Computed values

cesium silver rhenium oxide (CsAg₃Re₄O₁₆) (C2), window: 700 1400
functional: r²SCAN
frequency of the most intense Raman mode in the 700–1400 cm⁻¹ range: 971 cm-1
absolute Raman efficiency of the dominant line in the 700–1400 cm⁻¹ window: 305.9 10⁻⁹ per cm and steradian
differential Raman cross-section per unit volume summed over all non-LO lines between 700 and 1400 cm⁻¹: 1127.1 10⁻⁹ per cm and steradian
area of the most intense Raman band in the 700–1400 cm⁻¹ range as a percentage of the full-spectrum area: 16 %
maximum zone-center phonon frequency without the nonanalytic correction: 1000 cm-1

hafnium zirconium chloride (HfZr₂Cl₆) (Cm)
functional: r2SCAN+rVV10
magnetic moment per atom: 0.00 Bohr magnetons per atom

CaGeF6 (R-3)
functional: r²SCAN
formation energy per atom: -3.30 eV atom⁻¹

Ti₂Sc₂Si₂H (I4/mmm)
functional: r2SCAN+rVV10
crystal density: 3.71 g/cm^3
energy above the convex hull of competing phases: 46 meV atom⁻¹
crystal binding energy relative to isolated atoms: 5.07 eV atom⁻¹
density of states at the Fermi energy: 0.77 per eV per atom